First-principles data

amorphous Al2O3 layer between (001)-oriented TiN electrodes with an additional 5.2 oxygen atoms per square nanometre, N atom (bonded to 1 N at 1.35 Å and 3 Ti at 1.94 to 2.20 Å; bonded to the added N; in the electrode's outer plane) at interstitial N (1.0 Å outside the electrode's outer plane) in a stack by LAK ΔSCF on r2SCAN geometries (remark: atoms' shifts narrowly missed their lab check; one small model of the interface; the stack has a lower, rebuilt form; includes a wider rearrangement of the stack; atoms move off their sites) → E_B(N 1s) relative to E_F, calibrated to one measured peak 397.87 eV, N 1s BE shift vs. the mean BE inside the defect-free electrode 0.63 eV
a-HfO2 (6.7 OH/nm²), N atom (bonded to 2 C and Zr, and to Hf of the surface) of intact adsorbed ZrCp(NMe2)3, surface coverage 0.84 nm⁻² by HSE06 ΔSCF on r2SCAN+rVV10 geometries (remark: its lab check passed, but had no case like this; one small patch, and a learned potential made the glass; a bond of the surface opens) → E_B(N 1s) (adsorbate-free surface E_vac = 0, calibrated to one experimental line) 402.67 eV
AlN(10-10) slab with each top Al terminated by a single OH and each top N by a single H by HSE06 ΔSCF on r2SCAN+rVV10 geometries (remark: its lab check passed, but had no case like this; the surface is metastable, as it has a lower form) → N 1s core ionization energy at an interior site around 6 Å deep (from the vacuum level, calibrated to one experimental peak) 401.89 eV
amorphous SiO2 surface with Si-CH3 species at an areal density of 4.1 nm⁻², N atom (in a molecule with no bond to the surface; bonded to H and 2 C; donating an H bond to O) of intact adsorbed imidazole, surface coverage 0.69 nm⁻² by PBEsol ΔSCF on r2SCAN+rVV10 geometries (remark: its lab check passed, but had no case like this; one small patch, and a learned potential made the glass) → E_B(N 1s) (adsorbate-free surface E_vac = 0, calibrated to one experimental line) 405.10 eV
NH2/H-terminated Si(100)-(2×1) (one of each per dimer, all NH2 on the same side of the dimer row), surface N atom (bonded to H and Si, and to Mo of the adsorbate; donating an H bond to N; 0.1 Å below the adsorbate-free surface's top heavy atom) beside the adsorbed product of the step N-H* + MoO2Cl2 → N-MoO2Cl* + HCl, surface coverage 0.85 nm⁻² by HSE06 ΔSCF on r2SCAN+rVV10 geometries (remark: its lab check passed, but had no case like this; the product may have lower forms) → E_B(N 1s) (adsorbate-free surface E_vac = 0, calibrated to one experimental line) 402.39 eV
bare Ir(111), N atom (bonded to 2 H and C, and to Ir of the surface) of intact adsorbed aniline, coverage 0.98 per nm² by PBEsol ΔSCF on r2SCAN+rVV10 geometries (remark: its lab check passed, but had no case like this) → E_B(N 1s) (E_F = 0, calibrated to one experimental line) 400.35 eV
β-Si3N4(0001) surface with 6.0 NH2 and 6.0 NH groups per nm², surface N atom (bonded to 2 Si, and to Hf of the adsorbate; 1.5 Å below the adsorbate-free surface's top heavy atom) beside the adsorbed product of the step N-H* + HfI4 → N-HfI3* + HI, surface coverage 0.67 nm⁻² by HSE06 ΔSCF on r2SCAN+rVV10 geometries (remark: its lab check passed, but had no case like this; the product may have lower forms) → E_B(N 1s) (adsorbate-free surface E_vac = 0, calibrated to one experimental line) 399.95 eV, N 1s chemical shift referenced to the substrate's own N 1s line -0.49 eV
gaseous bis(1-dimethylamino-2-propoxo)nickel (Ni(dmap)2), N atom (bonded to 3 C and Ni; one of 2 alike), isolated, in vacuum by RPBE ΔSCF on r2SCAN+rVV10 geometries (remark: its lab check passed, but lacked some of these elements) → N 1s XPS binding energy on the vacuum scale with single-line experimental calibration 405.42 eV, XPS chemical shift of N 1s vs. N bonded to 3 H in NH3(g) -0.10 eV
clean TiN(100) surface, N atom (bonded to 2 H and C, and to Ti of the surface) of intact adsorbed aniline, surface coverage 0.86 nm⁻² by RPBE ΔSCF on r2SCAN+rVV10 geometries (remark: its lab check passed, but had no case like this) → E_B(N 1s) (E_F = 0, calibrated to one experimental line) 401.10 eV, N 1s chemical shift referenced to the substrate's own N 1s line 3.88 eV
GaN(0001) with 75% NH2 and 25% NH3 on the top-layer Ga sites, surface N atom (bonded to 4 Ga; 2.6 Å below the surface's top heavy atom; one of 12 alike) by PBEsol ΔSCF on r2SCAN+rVV10 geometries (remark: its lab check passed, but had no case like this; the slab has an unscreened polarization field) → N 1s XPS binding energy on the vacuum scale with single-line experimental calibration 401.14 eV
pristine am-InGaZnO4 surface, N atom (in C6H18N3Ti; bonded to 2 C and Ti) of reacted Ti(NMe2)4 (split into C6H18N3Ti (on O and Zn) and C2H6N (on Ga)), surface coverage 0.86 nm⁻² by r2SCAN ΔSCF on r2SCAN+rVV10 geometries (remark: its lab check passed, but had no case like this; one small patch, and a learned potential made the glass; other products may be lower) → E_B(N 1s) (adsorbate-free surface E_vac = 0, calibrated to one experimental line) 404.58 eV
clean monoclinic ZrO2(-111) surface, N atom (in C2H6N; bonded to 2 C, and to Zr of the surface) of the adsorbed product of the step Hf(NMe2)4 → Hf(NMe2)3* + NMe2*, surface coverage 0.75 nm⁻² by HSE06 ΔSCF on r2SCAN+rVV10 geometries (remark: its lab check passed, but had no case like this; the product may have lower forms) → E_B(N 1s) (adsorbate-free surface E_vac = 0, calibrated to one experimental line) 401.94 eV
clean (0001)-oriented α-Al2O3 surface, N atom (in C8H24N4Ta; bonded to 2 C and Ta, and to Al of the surface; one of 2 alike) of reacted Ta(NMe2)5 (split into C8H24N4Ta (on Al and O) and C2H6N (on Al)), surface coverage 0.73 nm⁻² by PBEsol ΔSCF on r2SCAN+rVV10 geometries (remark: its lab check passed, but had no case like this; other products may be lower) → E_B(N 1s) (adsorbate-free surface E_vac = 0, calibrated to one experimental line) 404.47 eV
pristine Mo(110), N atom (in NH2; bonded to 2 H, and to 2 Mo of the surface; one of 2 alike) of the adsorbed product of the step N2H4 → NH2* + NH2* (N2H4 dissociates at its N-N bond), surface coverage 0.89 nm⁻² by r2SCAN ΔSCF on r2SCAN+rVV10 geometries (remark: the product may have lower forms) → E_B(N 1s) (E_F = 0, calibrated to one experimental line) 398.04 eV
bare (001) surface of C54-TiSi2, N atom (bonded to 3 C, and to Ti of the surface) of intact adsorbed NMe3, surface coverage 0.64 nm⁻² by PBEsol ΔSCF on r2SCAN+rVV10 geometries (remark: its lab check passed, but had no case like this; the thin slab distorts; the surface is metastable, as it has a lower form) → E_B(N 1s) (E_F = 0, calibrated to one experimental line) 400.82 eV
gaseous tetrakis(ethylmethylamido)titanium (Ti(NEtMe)4), N atom (bonded to 2 C and Ti; one of 4 alike), isolated, in vacuum by HSE06 ΔSCF on r2SCAN+rVV10 geometries → N 1s XPS binding energy on the vacuum scale with single-line experimental calibration 402.66 eV, XPS chemical shift of N 1s vs. N bonded to 3 H in NH3(g) -2.86 eV